PBE+U run on Ca2 Mn2 O7 Si1 [P21] finished: unit-cell parameter a = 5.258 Å, b-axis length = 7.225 Å, c lattice constant = 8.230 Å, angle β between the conventional lattice vectors a and c = 93.90 degrees
PBEsol run on Ag1 F6 Fe1 K2 [Fm-3m] finished: formation energy per atom = -2.20 eV/atom